crystal  symmetry  case  functional  remark  result
orthorhombic chromium(III) tantalate  #65  substitutional W on the Ta site (WTa), 1 in 4  PBEsol  -  cell length a 6.455 Å; cell length b 6.589 Å; unit cell dimension c 3.005 Å; average nearest-neighbor distance at the 6-coordinate dopant site 1.964 Å; atomic volume change ΔΩ/Ω_0 -0.669 %
Ti2MoCN2  P-6m2  O substituting for N, 1 in 8  PBEsol  -  cell length a 2.882 Å; unit cell dimension c 8.290 Å; average nearest-neighbor distance at the 6-coordinate dopant site 2.203 Å; atomic volume change ΔΩ/Ω_0 0.248 %
NiRuSi4  P4/mmm  -  WC  doubtful: it includes the strain energy of another functional's geometry  mixing enthalpy with respect to Fm-3m NiSi2 and Fm-3m RuSi2 -56.16 meV/atom
potassium iodide  -  film with its surfaces parallel to the (001) planes, about 10 Å thick, with Rb for the outermost K  r2SCAN+D4  -  ionization potential 5.69 eV
orthorhombic TiNiGeSi  #31  (100)-oriented surface, 7.7 Å film  r²SCAN  -  mean nearest-neighbour distance 2.406 Å; separation of the film's two opposite outermost atomic planes 6.158 Å; min. internuclear distance 2.276 Å
Al2O3  R3m  neutral O vacancy (site 1 of 3), 35-atom cell, O-rich  r²SCAN  -  energy of formation 6.27 eV
InP  -  (110) film, about 8 Å thick, with Sb for the outermost P  PBEsol  -  mean nearest-neighbour distance 2.573 Å; height difference Δz between the highest and lowest atoms 7.528 Å; nearest-neighbour separation between a substitutional atom and the host film 2.742 Å
tetragonal caesium superoxide  -  (100)-oriented surface, 11.2 Å film  PBE  -  mean nearest-neighbour distance 1.895 Å; separation of the film's two opposite outermost atomic planes 8.765 Å; min. internuclear distance 1.315 Å